{"compound": "Be3Gd2O12W2", "space_group": "I41/acd, no. 142", "method": "r²SCAN", "lowest optical phonon frequency [cm⁻¹]": 57}
{"compound": "Cu3Be2B6O14", "space_group": "P-43m", "method": "r²SCAN+U", "lowest optical phonon frequency [cm⁻¹]": 112}
{"compound": "monoclinic wolframite-type copper(II) tungstate", "space_group": "P2/c, no. 13", "method": "r²SCAN+U", "lowest optical phonon frequency [cm⁻¹]": 102}
{"compound": "sodium tetrafluoroaluminate (NaAlF4)", "space_group": "Cmcm, no. 63", "method": "r²SCAN+rVV10", "lowest optical phonon frequency [cm⁻¹]": -22, "frequency of the highest optical mode at the Γ point (LO–TO splitting included) [cm⁻¹]": 763}
{"compound": "VBO4", "space_group": "P3121", "method": "r²SCAN", "lowest optical phonon frequency [cm⁻¹]": 55, "width of the negative-permittivity region between 770 and 1250 cm⁻¹ [cm⁻¹]": 289}
{"compound": "FeO7P2Sr", "space_group": "P21/c, no. 14", "method": "r²SCAN+U", "lowest optical phonon frequency [cm⁻¹]": 57}
{"compound": "silicon dioxide (SiO2)", "space_group": "Ia-3d, no. 230", "method": "r²SCAN", "lowest optical phonon frequency [cm⁻¹]": 67, "width of the negative-permittivity region between 770 and 1250 cm⁻¹ [cm⁻¹]": 167}
{"compound": "Cu2O3Sr", "space_group": "Cmmm, no. 65", "method": "r²SCAN+U+rVV10", "lowest optical phonon frequency [cm⁻¹]": 128}